Simulation summary

Calculations on an F atom (in F3S; bonded to S, and to Hf of the surface; F-S 1.86 Å, F-surface Hf 2.26 Å) of reacted SF4 (split into F3S (on Hf and O) and F (on Hf)) on clean (-111)-oriented monoclinic HfO2 surface (coverage 0.76 per nm²) with r²SCAN ΔSCF on r²SCAN+rVV10 geometries (remark: not checked against measurements; other products may be lower) yield a F 1s CLS relative to gas-phase SF4 (F bonded to S, averaged over 4 atoms) of -3.27 eV, a F 1s initial-state CLS relative to the F bonded to S in the free SF4 molecule, mean of 4 such atoms of -1.06 eV and a final-state part of the F 1s XPS binding-energy shift relative to F bonded to S in isolated SF4, mean over 4 such atoms of -2.21 eV. With PBEsol ΔSCF on r²SCAN+rVV10 geometries, we obtain for an F atom (bonded to C; one of 6 alike) of intact adsorbed hexafluorobutadiene on clean Si(100)-p(2×2) with buckled dimers (coverage 0.85 per nm²) (remark: not checked against measurements) a F 1s CLS relative to gas-phase C4F6 (F bonded to C, averaged over 6 atoms) of -3.26 eV.